With HSE06 on r²SCAN geometries, we obtain for an O atom (bonded to 2 Ga and 1 Zn; 3.00 Å from the defect) at interstitial H (charge +1; as a hydroxyl; nearest metals Ga at 2.3 Å, Zn at 2.3 Å, Ga at 2.6 Å, Ga at 2.7 Å and Ga at 2.8 Å) in Ga-Zn-O in the amorphous phase (Ga:Zn at. ratio 5:1) (remark: such values missed their lab check; a learned potential made the glass; includes a lasting rearrangement of the glass) a ¹⁷O quadrupolar coupling constant C_Q of 5.66 MHz.

With HSE06 on r²SCAN geometries, we obtain for an O atom (bonded to 2 Ga and 1 Zn; 2.69 Å from the defect) at interstitial H (charge -1; as H on metal; nearest metals Ga at 1.6 Å, Zn at 1.8 Å, Ga at 3.0 Å, Ga at 3.1 Å and Ga at 3.2 Å) in amorphous Ga-Zn oxide (Ga:Zn = 2:1) (remark: such values missed their lab check; a learned potential made the glass; usually not the lowest form at this charge; includes a lasting rearrangement of the glass) a ¹⁷O quadrupolar coupling constant C_Q of 5.15 MHz.